First-principles data

## HZO (HfZrO$_{4}$) (space group P$\bar{1}$), tantalum incorporated on the hafnium sublattice, atomically ordered alloy, each species in equilibrium with its pure elemental phase
HSE06 hybrid DFT results
remark: a hybrid suits this metal reservoir poorly; not checked against measurements
formation energy with the Fermi level at midgap: 1.48 eV
lowest-formation-energy charge state at midgap: 1 e
formation energy at the VBM for charge state +1: -1.24 eV
formation energy at the VBM for charge state 0: 3.35 eV
formation energy at the VBM for charge state -1: 8.44 eV